amorphous In-Zn-O with In:Zn = 2:1, Zn atom (bonded to 4 O; 3.71 Å from the defect) at an O vacancy (charge 0; the missing O was bonded to 1 In and 2 Zn; nearest metals Zn at 1.7 Å, In at 1.8 Å, Zn at 2.4 Å, In at 3.5 Å and In at 3.5 Å) by HSE06 on r²SCAN geometries (remark: such values missed their lab check; a learned potential made the glass; includes a lasting rearrangement of the glass) => zinc-67 quadrupolar coupling C_Q 15.2 MHz
zinc-blende GaAs (F-43m), O on As's site next to Si on Ga's site, charge -1, spin 1/2, about Cs symmetry, nucleus: Ga with 4 As at 2.46 to 2.48 Å, 4.48 Å from the atom with the most spin, mean of 2 alike by HSE06 (remark: this charge is never the stable one; the isotropic part lacks core polarization) => isotropic hyperfine parameter a(⁶⁹Ga) 164 MHz, axial hyperfine coupling constant b of ⁶⁹Ga (with A∥ = a + 2b) 5.77 MHz
Pd2Si (P-62m), interstitial beryllium atom by optB86b-vdW on r²SCAN geometries (remark: not checked against measurements) => Be defect formation energy (reference: elemental bulk Be) -0.10 eV
zinc blende GaP (F-43m), platinum atom occupying a gallium lattice site, charge +1, spin 1, about Cs symmetry, nucleus: Ga with 4 P at 2.35 to 2.38 Å, 3.9 Å from the atom with the most spin by r²SCAN on HSE06 geometries (remark: the ground state is unsure) => N↑ − N↓ in the atom's Voronoi cell 0.025 electrons
conversion of adsorbed CH2CH(O)CCH and adsorbed oxygen into adsorbed CHCCH(CH)O and adsorbed OH on Ir(100) by r²SCAN+rVV10//rev-vdW-DF2 (remark: the same calculation in rev-vdW-DF2 missed its lab check) => Ea relative to separately adsorbed reactants 1.10 eV
the reaction N2O* → N2* + O* on Ru(0001) precovered with 1.3 cod per nm², 1.59 nm² cell, cod: 1,5-cyclooctadiene by harmonic transition-state theory on rev-vdW-DF2 (remark: this method missed its lab check on clean surfaces' barriers) => log₁₀ of the forward rate constant kf (s⁻¹) at 200 °C 12.1, log₁₀ of the forward rate constant kf (s⁻¹) at 300 °C 12.4, log₁₀ of the forward rate constant kf (s⁻¹) at 400 °C 12.5, log10 of the reverse rate constant in s⁻¹ at 300 °C, per site at unit coverages -11.5, log10 of the reactive sticking coefficient at 300 °C, neglecting site blocking by the layer 0.0
O interstitial near the amorphous Al2O3/amorphous InGaZnO4 interface, 4.1 Å into the amorphous InGaZnO4 from interface 2, bonded to 1 Ga + 1 O + 1 Zn at charge 0, bonded to 1 Al + 2 In + 1 Zn at charge -2 by HSE06 (remark: one site in one model; its depth differs with its charge; this method missed its lab check) => Fermi-contact term A_iso for O-17, atom of highest spin density, q = -1 -41.1 MHz
clean alpha-Al2O3 (1-102), etch step *Al + *OH + HCl(g) → *Al-Cl + H2O(g) (HCl turning OH into H2O; once the site has reacted with 1 HCl), 1.22 nm² cell by HSE06-D3(BJ)//r²SCAN+rVV10 (remark: not checked against measurements; a higher saddle may lie on the way; includes a rearrangement after desorption; the saddle covers only a later part of the step) => ΔE_overall (maximum of later-state minus earlier-state energy, incl. desorption) 1.42 eV
gaseous WCl5(OtBu), name: (tert-butoxo)pentachlorotungsten by ωB97M-V//ωB97X-D3(BJ) => ΔE_relax (anion, neutral geometry → anion geometry) -0.25 eV
B(CH2)(CH3)2 + HBr abstraction channel of the gas-phase Br + B(CH3)3 reaction by r²SCAN-D4//ωB97X-D3(BJ) => ΔH of reaction at 298 K 21.1 kJ/mol
product complex of the vapor-phase ligand redistribution RhF6 + SiCl4 → RhClF5 + SiCl3F, quartet by ωB97M-V//ωB97X-D3(BJ) (remark: not checked against measurements) => enthalpy relative to the separated reactants at 298 K -150.2 kJ/mol
cubic CdTe, interstitial copper diffusion, path: the lowest for long-range travel, charge +1 by r2SCAN (remark: not checked against measurements) => migration energy 0.44 eV
splitting of surface-bound Ta(CH3)(NH)Cl into surface-bound Ta(NH)Cl and CH3 on the nitrogen-terminated (10-11) face of the epsilon phase of TaN by rev-vdW-DF2 (remark: this method missed its lab check) => activation barrier relative to the adsorbed reactant 0.89 eV
amorphous In-Ga-O with In:Ga = 2:1, Ga atom (bonded to 5 O at 1.89 to 2.00 Å), defect-free, quenched sample 3 by HSE06 on r²SCAN geometries (remark: such values missed their lab check; a learned potential made the glass) => ⁷¹Ga quadrupole coupling C_Q (eQV_zz/h) 15.5 MHz
gaseous ScCl2(OtBu)⁻, doublet, anion of: (tert-butoxo)dichloroscandium by ωB97X-D3(BJ) => Sc(center)–Cl(ligand) distance 2.419 Å, Sc–O interatomic distance 1.915 Å, Cl–Sc–Cl angle 122 degrees, ∠Cl–Sc–O 119 degrees
amorphous In-Zn-O with In:Zn = 1:1, O atom (bonded to 2 In and 2 Zn at 1.93 to 2.27 Å), defect-free, quenched sample 7 by HSE06 on r²SCAN geometries (remark: such values missed their lab check; a learned potential made the glass) => ¹⁷O NMR quadrupolar coupling parameter C_Q 2.75 MHz
(0001) face of bare rhenium, ordered monolayer of the amine C18H39N (R-NH2 → RNH2*, R = octadecyl), 4.36 molecules per nm², 2 per cell by rev-vdW-DF2 (remark: this kind of calculation missed its lab check; such changes were mostly too negative) => coating-induced work function change -2.90 eV
amorphous In-Ga oxide (In:Ga = 1:5), In atom (neighbours O at 2.07, 2.09, 2.16, 2.26, 2.27 and 2.36 Å; nearest metal Ga at 2.91 Å), defect-free, quenched sample 3 by HSE06 ΔSCF on r²SCAN geometries (remark: not checked against measurements; a learned potential made the glass) => XPS chemical shift ΔEb of the In 3d level relative to its mean in the defect-free film -0.13 eV
SiH2I2* → SiH2I* + I* on Cl-precovered, Si-terminated CoSi2(111) (9.0 Cl/nm²), 1.12 nm² cell by harmonic transition-state theory on optB88-vdW//rev-vdW-DF2 (remark: the same calculation in rev-vdW-DF2 missed its lab check on clean surfaces' barriers; the surface itself rearranges; may include a further rebuilding of the surface; only an estimate, as no saddle converged) => log₁₀ of the forward rate constant kf (s⁻¹) at 200 °C -14.8, log₁₀ of the forward rate constant kf (s⁻¹) at 300 °C -9.8, log₁₀ of the forward rate constant kf (s⁻¹) at 400 °C -6.3, log10 of the reactive sticking coefficient at 300 °C, neglecting site blocking by the layer -22.4
amorphous InGaZnO4 with 6.9 OH/nm², band of the Ga-O stretch of OH bonded to Ga (one mode per cell) at the reacting site after the step O-SiH2(NHtBu)* + H2O → O-SiH2(OH)* + tBuNH2 (earlier: SiH2(NHtBu)2 binds at O-H and loses NHtBu as tBuNH2), 1.2 nm² cell by rev-vdW-DF2 (remark: such values missed their lab check in r2SCAN+rVV10; one small patch, and a learned potential made the glass; the product may have lower forms) => vibrational frequency in the harmonic approximation 593 cm-1
atomic H adsorbed on Al/Sc-terminated Al3Sc(111) precovered with 10.3 H per nm², 2.03 nm² cell by r²SCAN+rVV10//rev-vdW-DF2 (remark: the same calculation in rev-vdW-DF2 missed its lab check on clean surfaces; the clean surface's cell may differ in width) => adsorption energy difference from the bare surface (positive if weaker) 0.43 eV
single Re atom on S-deficient freestanding monolayer 1T-PtS2, with a closest pair of S atoms removed from the top and bottom surfaces by r²SCAN+rVV10 (remark: this method missed its lab check; may not be converged; the empty opening is metastable) => relative energy of the permeation transition state (reference: isolated atom) -4.46 eV, ΔETS for passing through the sheet (ref. bulk Re) 3.50 eV
polar orthorhombic (Pca21) Hf0.5Zr0.5O2 with Al on 6.25% of the cation sites and F on 3.12% of the anion sites, stress-free, one quasi-random Hf15Zr15Al2O62F2 cell by LDA (remark: not checked against measurements) => cell length a 5.201 Å, lattice constant b 4.975 Å, c 5.008 Å
monoclinic HfO2 (P21/c), defect pair of a nitrogen atom occupying an oxygen lattice site and a vacant oxygen site, on the O site with 4 Hf neighbours at a mean 2.20 Å and the O site with 3 Hf neighbours at a mean 2.08 Å, net spin 1 μB at charge 0 and 0 μB at charge -1, in a metastable form at charge -1 by DD-r²SCAN (remark: such values missed their lab check) => vertical PL energy, conduction band electron captured by the defect at q = 0 0.57 eV, vertical photoionisation energy for electron release from charge state -1 2.60 eV